Computed values

r2SCAN gives TbRh3B2 in P6/mmm a volumetric mass density of 10.35 g/cm³, a formation energy with respect to competing phases of -1 meV atom⁻¹ and a Fermi-level density of states of 0.36 per eV per atom.

r2SCAN gives cubic MgSi23 in Pm-3n, No. 223 a volumetric mass density of 2.10 g/cm³, a formation energy with respect to competing phases of 128 meV atom⁻¹ and a cohesive energy of 4.43 eV atom⁻¹.

r2SCAN predicts that monoclinic Sc2Sr2O5 in C2/m, No. 12 has a volumetric mass density of 4.32 g/cm³, a formation energy with respect to competing phases of 92 meV atom⁻¹ and a cohesive energy of 6.27 eV atom⁻¹.

r2SCAN gives tetragonal NiYBa2PO3 in P4/nmm, No. 129 a volumetric mass density of 5.59 g/cm³, a formation energy with respect to competing phases of 59 meV atom⁻¹, a cohesive energy of 5.59 eV atom⁻¹ and a Fermi-level density of states of 0.17 per eV per atom.

r2SCAN+rVV10 gives hexagonal Rh2YSi in P6_3/mmc, No. 194 a volumetric mass density of 8.19 g/cm³, a formation energy with respect to competing phases of 9 meV atom⁻¹, a cohesive energy of 6.28 eV atom⁻¹ and a Fermi-level density of states of 0.33 per eV per atom.

r2SCAN gives hexagonal Rh6CaAs4 in P-6m2, No. 187 a volumetric mass density of 9.31 g/cm³, a formation energy with respect to competing phases of 0 meV atom⁻¹, a cohesive energy of 4.91 eV atom⁻¹ and a Fermi-level density of states of 0.47 per eV per atom.

r2SCAN predicts that tetragonal AlGaMg in I4_1/amd, No. 141 has a volumetric mass density of 3.76 g/cm³, a formation energy with respect to competing phases of 77 meV atom⁻¹, a cohesive energy of 2.76 eV atom⁻¹ and a Fermi-level density of states of 0.38 per eV per atom.

r2SCAN predicts that Hf16Ti16C32F in R3m (no spin) has a volumetric mass density of 9.06 g/cm³, a cohesive energy of 7.42 eV atom⁻¹ and a Fermi-level density of states of 0.113 per eV per atom.